| Formula | Space group | Theory | Result |
|---|---|---|---|
| CsCuLu2S4 | Cmcm | r2SCAN | electron density of states mass 0.82 m_e; effective density of conduction states at 300 K 1.9e+19 per cm³; distance to the next conduction band 0.03 eV; hole mass 1.6 m_e; hole density of states mass 2.8 m_e; effective density of valence states at 300 K 1.2e+20 per cm³ |
| Ba8S4Se3 | C2/m | r2SCAN+rVV10 | elastic constant (C46) 0.1 GPa |
| Ni2Ti4Zn5 | P2/m | r2SCAN | volume 14.5 Å³/atom |
| MoO5P | Pnma | HSE06 | calculated least direct gap 2.33 eV |